Calculated properties

Crystal & Case & Method & Remark & Result \\
\hline
decomposition of adsorbed CHCHCH to adsorbed C2H2 and adsorbed CH on the Ir(100) surface & - & harmonic transition-state theory on rev-vdW-DF2 & this method missed its lab check on barriers & log10 of the rate constant of the forward reaction in s⁻¹ at 200 °C 3.3; log10 of the rate constant of the forward reaction in s⁻¹ at 300 °C 5.0; log10 of the rate constant of the forward reaction in s⁻¹ at 400 °C 6.2; log10 kb (s⁻¹ per site, unit coverages) at 300 °C -1.4 \\
the reaction RhCl(PF3)2* + Si* → Rh(PF3)2* + SiCl* on Rh(211) precovered with 4.5 Si per nm² & 1.78 nm² cell & harmonic transition-state theory on RPBE//rev-vdW-DF2 & a bond is so stretched that an adsorbate may be little more than its pieces; it may split as it lands; may be too fast, as any rise to the separated fragments isn't counted & log10 of the forward rate constant in site⁻¹ s⁻¹ at 200 °C and unit coverages 3.8; log10 of the forward rate constant in site⁻¹ s⁻¹ at 300 °C and unit coverages 5.4; log10 of the forward rate constant in site⁻¹ s⁻¹ at 400 °C and unit coverages 6.5 \\
the reaction (CH3)2NNH2* → N(CH3)2* + NH2* on Mo(110) precovered with 2.9 (CH3)3CN per nm² & 1.75 nm² cell & harmonic transition-state theory on rev-vdW-DF2 & this method missed its lab check on clean surfaces' barriers; may be too fast, as any rise to the separated fragments isn't counted & log10 of the rate constant of the forward reaction in s⁻¹ at 200 °C 9.2; log10 of the rate constant of the forward reaction in s⁻¹ at 300 °C 9.7; log10 of the rate constant of the forward reaction in s⁻¹ at 400 °C 10.1 \\